* InLuO8V2 [#119]: r2SCAN+D3(BJ)-ATM volume 12.4 Å3/atom
* Cl5Fr2NbSe [#107], +3% axial strain along [001] at fixed cross-section: r2SCANh calculated E_gap 2.63 eV
* AlNaSe2 [#5], under uniaxial strain of +1.2% in the [010] direction: DFT (LDA) calculated E_gap 2.46 eV
* rutile tin(IV) oxide [#136]: SevenNet-l3i5 (machine-learned potential) formation energy -1.64 eV atom⁻¹; vs experimental value: formation enthalpy -581 kJ/mol (tetragonal, 293 K)
* Ni3PbSn2 [#155]: r2SCAN+rVV10 volume 17.3 Å3/atom
* ZrTiN2 [Pmma]: DFT-r2SCAN formation energy -1.79 eV atom⁻¹
* CuS4SbTl2 [#121]: DFT-PBEsol (remark: without LO-TO splitting) top zone-centre optical mode 314 cm⁻¹
* high-temperature hexagonal barium aluminum oxide, under uniaxial strain of +0.75% in the [1-100] direction: DFT-HSE06 lowest zone-center optical phonon frequency (negative if imaginary) 38.50 cm⁻¹
* AuTa4 [#87]: DFT-HSE06 volume 17.9 Å3/atom
* Bi3Ca2Cd2K4Sb [#42]: DFT-PBEsol calculated E_gap 0.32 eV
* CaGeRu2Si [#107]: HISS calculated E_gap 0.00 eV
* Mg2Zn2S3Se [P3m1], -1% uniaxial strain along [11-20]: HSE12s calculated E_gap 3.04 eV
* AsCdPt5 [#123]: DFT-PBEsol average DOS within approximately ±0.2 eV of the Fermi level 0.456 states/eV per atom
* Cs2Ag2ZrS3Se [P1]: MACE-MPA-0 (machine-learned potential) shear modulus (VRH average) 12.24 GPa, Young's modulus (Voigt–Reuss–Hill average) 30.98 GPa, Poisson's ratio (Voigt–Reuss–Hill average) 0.265, polycrystalline longitudinal sound velocity 2.960 km/s, transverse sound velocity v_t of the polycrystalline aggregate 1.673 km/s, Debye temperature from elastic wave velocities 175.3 K
* Li2O (dilithium oxide) [#136]: DFT-r2SCAN formation energy -1.91 eV atom⁻¹; vs experimental value: Li2O (fluorite type, Fm-3m): formation enthalpy -142.4 kcal/mol (298 K)
* C16 NiZr2 [#140]: DFT-r2SCAN average DOS within approximately ±0.2 eV of the Fermi level 0.942 states/eV per atom